First-principles data

Calculations on a neutral Zr vacancy (site 1 of 4) in Zr8Ga4CN3 (P-3m1) (48-atom cell) with r²SCAN+D3(BJ) yield a density of states within about 0.4 eV of the Fermi energy of 0.341 states/eV per atom.